DFT results

Formula, Symmetry, System, Functional, Remark, Energy of substitution [eV]
delta′-niobium nitride, P6_3/mmc, "point defect In_Nb, 1 in 18", mBEEF, doubtful: it includes the strain energy of another functional's geometry, 4.89
Hf4 Rh1 Zn1, P4/mmm, "point defect Nb_Hf (13-fold site), 1 in 16", OFR2, doubtful: it includes the strain energy of another functional's geometry, 0.58
Mg3Cd3S2Se4, P3m1, "As substituting for S (next to 4 Mg), 1 in 8", r2SCAN, -, 3.30
Hf6CuGa2, P-62m, "Si substituting for Ga, 1 in 6", PET-OMat-S (machine-learned potential), -, -0.77
B6 Nb1 Ta2, P-31m, "point defect Zr_Ta, 1 in 6", HSE06, -, -1.15
Al1 As1 Se3, C2/m, "point defect I_Se (next to 2 Al and 1 As), 1 in 18", rVV10, doubtful: it relaxed to a cell whose proportions differ from the given one's by over 8%, 0.18
SnSi5Ge6, P2, "P substituting for Ge (next to 3 Si and 1 Sn), 1 in 12", r2SCAN, doubtful, 0.40
Cd2 Cu1 Ga1 Te4, I-42m, "point defect Zn_Cd, 1 in 8", HSE06, -, -0.06
Ge2 Rh4 Y1, P4_2/mnm, "point defect Ru_Rh, 1 in 16", HSE06, doubtful: it includes the strain energy of another functional's geometry, 0.62
S2 Se4 Zr3, P3m1, "point defect Sb_Se (site 4 of 4), 1 in 16", PET-OMat-S (machine-learned potential), doubtful: it includes the strain energy of another functional's geometry, 2.34
Mg9 Si5, P6_3/m, "point defect Mo_Mg (11-fold site), 1 in 18", PBEsol, -, 1.35
Ga1 In2 N5 Sc2, Immm, "point defect Cd_Sc, 1 in 6", PBEsol, -, 6.04